Computed values

| formula | space group | case | method | electron-phonon coupling constant λ | electrons' mean free path at 300 K [nm] |
|---|---|---|---|---|---|
| Mo2Rh3Ag3 | Amm2 | - | r2SCAN | 0.722 | 2.022 |
| Ru2IrNi2Al5 | P4mm | uniaxially strained by +3% along [100] | r2SCAN | 0.294 | 11.87 |
| Au7Rh | Fm-3m | on the lattice of Ir7Rh | PBEsol | 0.114 | 28.84 |
| TiNb6Ga | Amm2 | - | r2SCAN | 1.096 | 1.946 |